Simulation summary

When NH₂/RuAl(110) with mixed Al/Ru termination is calculated with optB88-vdW//rev-vdW-DF2 (remark: the same calculation in rev-vdW-DF2 missed its lab check), the formation energy (reference species: NH₃(g), H₂(g)) is -0.63 eV.

When the band of the Ir-C stretch of CH3 bonded to Al and Ir (one mode per cell) at the reacting site before the step Cl* + AlMe2* → AlMe2Cl (earlier: AlMe2Cl monomer dissociates at its bond to Cl) on bare (111)-oriented Ir (1.0 nm² supercell) is calculated with rev-vdW-DF2 (remark: not checked against measurements), the infrared band strength per cell for out-of-plane polarisation is 0.4 km/mol.